## LiCaZn2 (No. 216)
GGA-PBEsol results
frequency of the lowest Γ-point optical mode (negative values denote imaginary frequencies): 104.6 cm⁻¹

## MgSiAs2 (No. 33), lattice fixed to that of MgSiP2
GGA-PBEsol results
frequency of the lowest Γ-point optical mode (negative values denote imaginary frequencies): 31.01 cm⁻¹
ε_∞ (isotropic average): 10.08
mean long-wavelength refractive index: 3.174

## SrHfSe3 (No. 221)
GGA-PBEsol results
frequency of the lowest Γ-point optical mode (negative values denote imaginary frequencies): -69.35 cm⁻¹

## h-MgO (No. 194)
GGA-PBEsol results
frequency of the lowest Γ-point optical mode (negative values denote imaginary frequencies): 288.6 cm⁻¹

## ScCdInO4 (No. 160)
SevenNet-l3i5+D3(BJ) (machine-learned potential) results
frequency of the lowest Γ-point optical mode (negative values denote imaginary frequencies): 56.24 cm⁻¹

## HfTiS4 (P-3m1), -1% biaxial strain in the (0001) plane
r2SCAN+D3(BJ) results
frequency of the lowest Γ-point optical mode (negative values denote imaginary frequencies): 29.93 cm⁻¹

## CuPt-ordered Ga2PAs (R3m), +1.5% uniaxial strain along [0001]
MACE-MPA-0 (machine-learned potential) results
frequency of the lowest Γ-point optical mode (negative values denote imaginary frequencies): 75.50 cm⁻¹

## SnWO5 (No. 6)
GGA-PBEsol results
frequency of the lowest Γ-point optical mode (negative values denote imaginary frequencies): -102.6 cm⁻¹

## ScNbH2 (Pmmm), +2.4% uniaxial strain along [100], other dimensions held
GGA-PBE results
frequency of the lowest Γ-point optical mode (negative values denote imaginary frequencies): 137.4 cm⁻¹

## InGaN2 (P-4m2), +5.4% shear strain between [110] and [001]
GFN1-xTB (tight binding) results
frequency of the lowest Γ-point optical mode (negative values denote imaginary frequencies): 102.8 cm⁻¹

## β-quartz SiO2
GGA-PBE results
frequency of the lowest Γ-point optical mode (negative values denote imaginary frequencies): -57.26 cm⁻¹

## In2GaAlSb4 (No. 6)
PET-OMat-S (machine-learned potential) results
frequency of the lowest Γ-point optical mode (negative values denote imaginary frequencies): 31.11 cm⁻¹